DFT results

Ca3O2 [Pmmn] | DFT (r2SCAN) | average volume per atom 18.8 Å³/atom